polar orthorhombic ZrO$_{2}$ (space group Pca2₁) (biaxial strain +1% in the (011) film plane, domain-wall-free polarization switching through the t-phase) was studied in PBEsol (remark: the same calculation in r2SCAN+rVV10 missed its lab check; real films switch at far lower fields), where its intrinsic coercive field from the maximum slope of the switching path, forward equals 10.6 MV/cm and its backward-switching intrinsic E$_{c}$, from the steepest gradient of the energy–polarization path equals 10.4 MV/cm.